First-principles data

Calculations on an isolated pair of neutral K and Nb atoms (lowest electronic state found, positive if the Nb end is positive) with scalar-relativistic r2SCAN yield an electric dipole moment at an internuclear distance of 0.25 Å of 1.94 D, an electric dipole moment at an internuclear distance of 0.3 Å of 0.49 D, an electric dipole moment at an internuclear distance of 0.35 Å of 0.42 D, an electric dipole moment at an internuclear distance of 0.4 Å of 1.15 D, an electric dipole moment at an internuclear distance of 0.45 Å of 0.78 D and an electric dipole moment at an internuclear distance of 0.5 Å of 0.62 D.
Calculations on the aqueous cleavage of the Si-O bond of Si(OSi(OH)3)(OH)2-OSi(OH)3 (a cluster model of SiO2) by HF with H3O⁺ (3 more waters included explicitly, 1 mol dm⁻³ etchant with its components already associated, proceeds associatively) with ωB97M-V/C-PCM//B3LYP-D4 (remark: this method missed its lab check) yield a Gibbs energy of activation at 25 °C taken as the largest increase from the reactants or any preceding minimum of 58.5 kJ/mol and a log10 of the per-bond transition state theory rate in s⁻¹ at 25 °C with 1 M preformed etchant complex of 2.5.
Calculations on an isolated pair of neutral Si and Mn atoms (lowest electronic state found, relative to the separate atoms) with scalar-relativistic Hartree-Fock (remark: not checked against measurements) yield an energy relative to the separated atoms at R = 1 Å of 66.54 eV, an energy relative to the separated atoms at R = 1.1 Å of 43.34 eV, an energy relative to the separated atoms at R = 1.2 Å of 29.25 eV, an energy relative to the separated atoms at R = 1.3 Å of 20.41 eV, an energy relative to the separated atoms at R = 1.4 Å of 14.62 eV and an energy relative to the separated atoms at R = 1.5 Å of 10.61 eV.
With HSE06 on r2SCAN geometries, we obtain for an O atom (bonded to 2 In, 1 Ga and 1 Zn at 1.84 to 2.38 Å) in low-density amorphous InGaZnO<sub>4</sub> (5.53 g/cm³) (non-defective cell, melt-quench realization 7) (remark: such values missed their lab check; a learned potential made the glass) a ¹⁷O quadrupole coupling C_Q (eQV_zz/h) of -2.70 MHz.